{"compound": "amorphous MoO3 slab model of molybdenum native oxide with 4.1 OH/nm² compared to an amorphous HfO2 slab with 6.7 OH/nm²", "system": "initial uptake of MoO2Cl2 after the inhibitor 3-hexyne (100 Pa; a layer with a one-molecule gap in each cell wherever it stays), precursor at 10 Pa", "method": "transition-state theory on r2SCAN+rVV10 (no better than guessing on published processes)", "remark": "this method missed its lab check on sticking probabilities; first steps on ideal surfaces, not a film's selectivity; one patch of a glass that a learned potential made; the limits are for a further step that takes 1 s or no time; this approach missed its lab check on selectivity; uptake on oxidised Mo is rough", "lower limit of log10(uptake rate on oxidized Mo / uptake rate on HfO2) at 550 °C": -5.1, "upper estimate of the log10 relative uptake rate, surface-oxidized Mo versus HfO2, at 550 °C": -2.1}
{"compound": "bare W(110) surface", "system": "I atom (bonded to Hf, and to W of the surface; one of 2 alike) of intact adsorbed HfI4, coverage 0.88 per nm²", "method": "RPBE ΔSCF on r2SCAN+rVV10 geometries", "remark": "its lab check passed, but had no case like this; partly dissociated, with a bond stretched by over 18%", "iodine 3d5/2 electron binding energy below the Fermi level after calibration against a single experimental peak [eV]": 620.01}
{"compound": "c-diindium trioxide", "system": "substitutional copper impurity at the indium site, charge -1, spin 1/2, on the In site with 6 O at a mean 2.19 Å, about C2 symmetry, nucleus: In with 6 O at 2.15 to 2.23 Å, 3.29 Å from the atom with the most spin, mean of 2 alike", "method": "HSE", "remark": "the isotropic part lacks core polarization", "A_iso(¹¹⁵In) [MHz]": -27.9, "anisotropic ¹¹⁵In hyperfine interaction constant b (A∥ = a + 2b) [MHz]": 0.46}
{"compound": "gas-phase reaction HF + Si(OSiH3)3 → H + SiF(OSiH3)3", "system": "second reactant: a molecular model of an E′ centre, which is a threefold Si with an unpaired electron; surface modeled: silica", "method": "PBE0-D3(BJ)//ωB97X-D3(BJ)", "remark": "not checked against measurements", "Δ‡H at 298 K (doublet PES, referenced to separated reactants) [kJ mol⁻¹]": 47.4}
{"compound": "amorphous indium gallium zinc oxide with an atomic ratio of In:Ga:Zn = 2:1:2", "system": "In atom (bonded to 5 O; 3.89 Å from the defect) at an O vacancy holding one H (charge +1; as H on metal; the missing O was bonded to 3 In and 1 Ga; nearest metals Ga at 1.9 Å, In at 2.2 Å, In at 2.4 Å, In at 2.5 Å and Ga at 3.4 Å)", "method": "LAK on r2SCAN geometries", "remark": "such values missed their lab check, which had only other elements; a learned potential made the glass", "C_Q(¹¹⁵In) [MHz]": 265}
{"compound": "SiO2 in a low-density amorphous state", "system": "one N2 molecule, at one cell's lowest site, centred 3.29 Å from the nearest atom of the undisturbed glass, closest contact N to O 3.29 Å", "method": "r2SCAN on r2SCAN+rVV10 geometries", "remark": "not checked against measurements; the glass is a bond-switching model", "insertion energy (from the gas phase, negative when bound) [eV]": -0.08}
{"compound": "cyclo[C(CH2CH3)(SiI2)CHCHCHCH]* + * → cyclo[C(CH2CH3)(SiI)CHCHCHCH]* + I* on NiSi(111) (Ni/Si-terminated)", "method": "harmonic transition-state theory on rev-vdW-DF2", "remark": "this method missed its lab check on barriers", "log10 of the forward rate coefficient in s⁻¹ at 200 °C": 12.0, "log10 of the forward rate coefficient in s⁻¹ at 300 °C": 12.4, "log10 of the forward rate coefficient in s⁻¹ at 400 °C": 12.6, "log10 of the site-normalized backward rate constant in s⁻¹ at unit coverages, 300 °C": 7.7}
{"compound": "H2 adsorbed on Ru(0001) precovered with 1.9 dmpd per nm²", "system": "1.59 nm² cell, dmpd: 2,4-dimethylpentadienyl", "method": "r2SCAN+rVV10//rev-vdW-DF2", "remark": "the same calculation in rev-vdW-DF2 missed its lab check on clean surfaces; an adsorbed state may be short-lived", "binding energy to the surface (negative if bound) [eV]": -0.33}
{"compound": "gas-phase electron-impact dissociative ionization e + TaHCl2 → TaHCl⁺ + Cl + 2e", "method": "B2GP-PLYP-D3(BJ)//ωB97X-D3(BJ)", "remark": "not checked against measurements", "0 K thermochemical threshold energy [eV]": 12.73}
{"compound": "Si adatom on Ta(110)", "method": "r2SCAN+rVV10", "closest Ta separation at the energetically most favourable adsorption site [angstrom]": 2.46, "elevation above the unadsorbed surface's outermost atom at the energetically lowest site [angstrom]": 1.54, "Bader charge at the preferred adsorption site [e]": -0.86, "magnitude of the adatom's Hirshfeld magnetic moment (spin only) at the lowest-energy site [Bohr magnetons]": 0.00}
{"compound": "amorphous indium gallium zinc oxide with an atomic ratio of In:Ga:Zn = 1:3:6", "system": "O atom (bonded to 1 In and 2 Zn; 2.99 Å from the defect) at an O vacancy (charge 0; the missing O was bonded to 1 In, 2 Ga and 1 Zn; nearest metals Ga at 1.7 Å, Ga at 1.7 Å, Zn at 1.8 Å, In at 2.7 Å and Ga at 3.2 Å)", "method": "r²SCAN", "remark": "such values missed their lab check; a learned potential made the glass; the sign means little, as η is near 1", "nuclear quadrupole coupling constant C_Q of ¹⁷O [MHz]": -3.44, "η_Q": 0.93}
{"compound": "fcc nickel", "system": "hydrogen interstitial, in the lowest form on its migration path", "method": "GGA-PBEsol", "remark": "the same calculation in RPBE missed its lab check", "relaxation volume ΔV_rel [Å^3]": 2.2}
{"compound": "hydrogen interstitial (H_i) in amorphous In-Ga oxide with In:Ga = 2:1", "system": "180-atom sample no. 3", "method": "HISS", "remark": "a learned potential made the glass; the activation energy is too high, to judge by measurements", "activation energy for long-range migration out of the deepest trap site, charge +1 [eV]": 1.54}
{"compound": "H interstitial in amorphous In-Ga-Zn-O (In:Ga:Zn = 1:1:4)", "system": "mean over sites", "method": "HSE06 (relaxed in HSE06)", "remark": "a learned potential made the glass; not checked against measurements", "minimum single-hop proton migration barrier to another O, q = +1 [eV]": 0.63}
{"compound": "In-Ga-O in the amorphous phase (In:Ga at. ratio 1:5)", "system": "Ga atom (with a share of the trapped electrons; neighbours O at 1.84, 1.87 and 1.93 Å; nearest metal Ga at 2.43 Å; 4.58 Å from the defect) at an O vacancy holding one H (charge -1; as H on metal; the missing O was bonded to 3 Ga; nearest metals Ga at 1.9 Å, Ga at 2.0 Å, Ga at 2.6 Å, Ga at 3.2 Å and Ga at 3.4 Å)", "method": "r²SCAN", "remark": "not checked against measurements; a learned potential made the glass; metals trap two of the electrons, and in HSE06 such forms are almost never as stable as charge +1; without the cell's charged background, about 0.2 eV higher per unit of positive charge; with the core hole its sign may differ", "initial-state Ga 1s core-level binding energy shift relative to the Ga average in the defect-free film [eV]": 0.20, "Ga 1s binding energy shift in the initial-state approximation, relative to the same atom without the defect [eV]": 0.13}
{"compound": "the gas-phase reaction Hf(vinyl)(NMe2)3 → HfH(NMe2)3 + C2H2", "method": "transition-state theory on ωB97M-V//PBE0-D3(BJ)", "remark": "not checked against measurements", "log10 k∞ (s⁻¹) at 200 °C": -9.0, "log10 k∞ (s⁻¹) at 300 °C": -5.1, "log10 k∞ (s⁻¹) at 400 °C": -2.3}
{"compound": "second intermediate in the aqueous cleavage of the Si-N bond of Si(OSi(OH)3)(OH)2-NHSiH3 (a cluster model of nitride with silica on it) by acid hydrolysis with H3O⁺", "system": "3 further explicit waters, etchant at 1 mol/L, associative path; at this point: adduct", "method": "B3LYP-D4/C-PCM", "Si-N bond distance (bond to the leaving group) [angstrom]": 2.008}
{"compound": "half-monolayer (2×1) phase of O in triply coordinated sites on Mo(110)", "system": "W atom (bonded to 6 F, and to O of the surface) of intact adsorbed WF6, coverage 0.89 per nm²", "method": "RPBE ΔSCF on r2SCAN+rVV10 geometries", "remark": "its lab check passed, but had no case like this; its calibration, in a metal, may not carry over; less sure for a transition metal in a compound", "tungsten 4f7/2 electron binding energy below the Fermi level after calibration against a single experimental peak [eV]": 34.84}
{"compound": "P21/c ZrO2 containing clusters of neighboring substitutional Si atoms at an overall cation fraction of 12.5%", "system": "stress-free, Zr28Si4O64 cell", "method": "r2SCAN+rVV10", "remark": "the monoclinic phase is strongly distorted", "one third of the trace of the static dielectric tensor at fixed strain": 19.4, "minimum principal value of the static relative permittivity tensor at fixed strain": 16.5, "middle principal static relative permittivity at fixed strain": 18.6, "largest principal static relative permittivity ε^S": 23.2}
{"compound": "CHFCl2 → CHCl2 + F (gas phase)", "method": "CCSD(T)//ωB97X-D3(BJ)", "remark": "not checked against measurements", "bond cleavage energy at 0 K [eV]": 4.62}
{"compound": "β-Si3N4(0001) with 6.0 OH and 6.0 NH per nm²", "system": "ordered monolayer of the aminosilane C10H17NSi (O-H* + R-SiMe2(NMe2) → O-SiMe2R* + HNMe2, R = phenyl), 2 molecules per nm², 1 per cell", "method": "BEEF-vdW on rev-vdW-DF2 geometries", "remark": "not checked against measurements", "energy of reaction per attached molecule starting from the unfunctionalised substrate and the gas (negative if downhill) [eV]": -1.15}
{"compound": "cod adsorbed on Pt(111)", "system": "cod: 1,5-cyclooctadiene", "method": "r2SCAN+rVV10//rev-vdW-DF2", "remark": "the same calculation in rev-vdW-DF2 missed its lab check", "binding energy to the surface (negative if bound) [eV]": -2.73, "formation energy with CH4(g) and H2(g) as reference states [eV]": 6.48}
{"compound": "gas-phase reaction Ta(NMe2)5 + H2 → TaH(NMe2)4 + HNMe2", "method": "PBE0-D3(BJ)", "remark": "not checked against measurements", "ΔH(298 K) of reaction [kJ mol⁻¹]": 48.2, "entropy change of the reaction at 298 K and 1 bar [J/(mol K)]": 77}
{"compound": "gas-phase reaction SiPh(OMe)3 + NH3 → Si(NH2)(OMe)3 + C6H6", "method": "PBE0-D3(BJ)", "remark": "not checked against measurements", "ΔH(298 K) of reaction [kJ mol⁻¹]": -54.1, "entropy change of the reaction at 298 K and 1 bar [J/(mol K)]": 11}
{"compound": "In-Ga-O in the amorphous phase (In:Ga at. ratio 1:1)", "system": "O atom (bonded to 3 In and 1 Ga; 2.78 Å from the defect) at an O vacancy (charge 0; the missing O was bonded to 3 In and 1 Ga; nearest metals Ga at 1.7 Å, In at 2.0 Å, In at 2.5 Å, In at 2.7 Å and In at 3.2 Å)", "method": "r²SCAN", "remark": "not checked against measurements; a learned potential made the glass; it may ionize in a larger cell; with the core hole its sign may differ", "initial-state O 1s core-level binding energy shift relative to the O average in the defect-free film [eV]": 0.75, "O 1s binding energy shift in the initial-state approximation, relative to the same atom without the defect [eV]": 0.26}
{"compound": "α-AlF3(01-12) with one added AlF3 unit", "system": "ligand transfer F* + SiCl4 → Cl* + SiFCl3, which hands Cl to the added Al atom (originally bonded to 5 F; already with 2 Cl in place of as many F), 1.92 nm² cell", "method": "rev-vdW-DF2//r2SCAN+rVV10", "remark": "r2SCAN+rVV10 missed its lab check on barriers; a higher saddle may lie on the way; other bonds change too; the barrier may be largely the molecule's release from another site; the product has a lower form", "effective barrier including desorption, defined as the largest rise from any state to a later state [eV]": 1.06}
{"compound": "electron-impact ion-pair formation from gas-phase Ni(C2H4)(CO)2 producing Ni(CO)2⁻ and C2H4⁺", "method": "PBE0-D3(BJ)//ωB97X-D3(BJ)", "remark": "not checked against measurements; the double hybrid and the other functionals disagree", "0 K thermochemical threshold energy [eV]": 11.00}
{"compound": "reaction AlH(N(CH3)3)* → Al(N(CH3)3)* + H* on Al-terminated Al3Ti(110)", "method": "optB88-vdW//rev-vdW-DF2", "remark": "this method puts whole depositions too far uphill", "reaction energy for separately adsorbed reactants and products [eV]": 0.19}
{"compound": "bare amorphous Al2O3 surface", "system": "ligand transfer O* + NbF5 → O-NbF4* + F*, which hands F to a top Al atom (originally bonded to 3 O), 1.11 nm² cell", "method": "ωB97M-V//r2SCAN+rVV10", "remark": "not checked against measurements; one patch of a glass that a learned potential made", "ΔE_rxn (separated reactants → product) [eV]": -2.65, "lowest reaction energy found among the sites, separated reactants to product [eV]": -3.24}
{"compound": "In-substituted wurtzite GaN (8.33% cation-site substitution)", "system": "stress-free, one quasi-random Ga44In4N48 cell, single domain", "method": "DFT-LDA", "remark": "not checked against measurements", "elastic stiffness C11 [GPa]": 350, "elastic stiffness C12 [GPa]": 136, "elastic stiffness C13 [GPa]": 101, "elastic stiffness C33 [GPa]": 388, "elastic stiffness C44 [GPa]": 91}
{"compound": "hydroxylated rutile SnO2(110), with 4.7 terminal OH and 4.7 bridging OH per nm², after adsorbing 3.1 HCl per nm²", "system": "1.29 nm² cell", "method": "r2SCAN+rVV10", "remark": "sensitive to the slab's thickness", "mean atoms-in-molecules (AIM) charge by Bader partitioning for added H with O coordination number 1 [e]": 0.63, "mean H-O bond length for added H bonded to 1 O [angstrom]": 0.982}
{"compound": "AlH2(EtCp) adsorbed on Al/Ir-terminated IrAl(110)", "method": "rev-vdW-DF2", "remark": "this method missed its lab check on binding energies; a bond is so stretched that an adsorbate may be little more than its pieces; a pose with a barely broken bond is lower; some starts fell apart, so it may be short-lived", "harmonic Gibbs free energy of adsorption at 10 Pa and 200 °C [eV]": -1.97, "harmonic Gibbs free energy of adsorption at 10 Pa and 300 °C [eV]": -1.68, "harmonic Gibbs free energy of adsorption at 10 Pa and 400 °C [eV]": -1.40}